Compound  Symmetry  Theory  Remark  Formation enthalpy [eV/atom]
NaLa2TlS4  P2/m  vdW-DF-cx  doubtful: it includes the strain energy of another functional's geometry  -1.84
hexagonal AuBa4Pt2Zn  P-6m2, hexagonal  vdW-DF3-opt1  -  -0.58